Calculated properties

According to r2SCAN meta-GGA, Ge2Si5C (I-4) has an E_f of 0.09 eV atom⁻¹. According to r2SCAN meta-GGA, the (11-20) surface of WAlN2 (P3m1) (6.0 Å film) has a VBM depth below vacuum of 3.85 eV. At the N12-SX level, a 2D sheet of Hf4PtS10 (C2/m) (2 layers) shows a VBM depth below vacuum of 6.81 eV. According to r2SCAN+SOC, a Hf(Sr) center (next to 3 Au and 4 Cu) in Sr2AuCu (P2_1/m) (1 in 16) has a density of states within about 0.4 eV of the Fermi energy of 0.568 states/eV per atom. According to CHGNet 0.3.0 (machine-learned potential), VCoGe (Pnma) (remark: doubtful: it relaxed to a cell whose proportions differ from the given one's by over 8%) has a cell volume per atom of 13.0 Å³/atom. At the BEEF-vdW level, a Va(Cu)^0 center (next to 10 Cu and 2 Ni) in Ni2Cu7 (P-31m) (27-atom cell, Ni-rich) (remark: doubtful: it includes the strain energy of another functional's geometry) shows a formation enthalpy of 0.87 eV. According to MACE-MPA-0 (machine-learned potential), RuCoCu2Al6 (P3m1) has an elastic stiffness constant C44 of 71.23 GPa, a Poisson's ratio (Voigt–Reuss–Hill average) of 0.260, a longitudinal wave velocity of the polycrystalline aggregate of 6.782 km s⁻¹, a transverse sound velocity vt of the polycrystalline aggregate of 3.861 km s⁻¹ and a Debye temperature (elastic) of 521.0 K. According to PET-OMat-S (machine-learned potential), Ta9V3Nb2 (P1) has an isotropic shear modulus μ (Hill approximation) of 27.89 GPa, a Young's modulus (Voigt–Reuss–Hill average) of 79.57 GPa, a frequency of the highest optical mode at Γ in the computed cell of 200.5 1/cm, a mixing energy relative to Ta6Nb and V6Nb in the R-3 structure of 27.58 meV/atom, a Poisson's ratio (Voigt–Reuss–Hill average) of 0.426 and a longitudinal wave velocity of the polycrystalline aggregate of 4.015 km s⁻¹.